Computed values

AgGa<sub>2</sub>Li (No. 10) / PBEsol / electronic DOS in a window of about ±0.4 eV centered on the Fermi energy 0.274 states/eV per atom
B<sub>3</sub>CoNi<sub>2</sub> (No. 12) / PBEsol / electronic DOS in a window of about ±0.4 eV centered on the Fermi energy 0.371 states/eV per atom / relative energy vs. Amm2 ordering -1.836 meV/atom
AuCuGa4 (Pmn21), on the lattice of AuAgGa4 / PBEsol (remark: doubtful: the average over energy may be far from the value at the Fermi level itself, and can even change the other way) / electronic DOS in a window of about ±0.4 eV centered on the Fermi energy 0.341 states/eV per atom
LaCrGe3 (P63/mmc), no spin / LDA (VWN) / electronic DOS in a window of about ±0.4 eV centered on the Fermi energy 0.662 states/eV per atom
N<sub>6</sub>Nb<sub>4</sub>RuV (No. 156) / r2SCAN / electronic DOS in a window of about ±0.4 eV centered on the Fermi energy 0.522 states/eV per atom
C<sub>6</sub>Nb<sub>2</sub>Si<sub>3</sub>Ta (No. 156) / r2SCAN / electronic DOS in a window of about ±0.4 eV centered on the Fermi energy 0.248 states/eV per atom
Cu<sub>4</sub>GeO<sub>8</sub>Si (No. 82) / PBEsol / electronic DOS in a window of about ±0.4 eV centered on the Fermi energy 0.693 states/eV per atom / degree of spin polarisation around E<sub>F</sub> -36.59 % / largest local spin magnetic moment μ<sub>spin</sub> 0.465 Bohr magnetons
ClCu<sub>2</sub>H<sub>3</sub>O<sub>3</sub> (No. 166), +1.6% biaxial strain in the (10-10) plane / r2SCAN (remark: doubtful: the cell's symmetry or starting geometry may have kept it from a lower structure) / electronic DOS in a window of about ±0.4 eV centered on the Fermi energy 0.410 states/eV per atom / strain energy 1.265 meV/atom / average in-plane stress (tensile positive) 1.409 GPa
Ge<sub>3</sub>La<sub>2</sub>Ni<sub>4</sub>Zn<sub>3</sub> (No. 191), -2.4% biaxial strain in the (0001) plane / PBE / electronic DOS in a window of about ±0.4 eV centered on the Fermi energy 0.501 states/eV per atom
PdS<sub>2</sub> (No. 61) / PBE+D3(BJ) (remark: doubtful) / electronic DOS in a window of about ±0.4 eV centered on the Fermi energy 0.203 states/eV per atom
simple cubic Sn, started as R-3m / r2SCAN+D3(BJ) / electronic DOS in a window of about ±0.4 eV centered on the Fermi energy 0.534 states/eV per atom
PtS<sub>8</sub>W<sub>3</sub> (No. 187) / LDA / electronic DOS in a window of about ±0.4 eV centered on the Fermi energy 0.247 states/eV per atom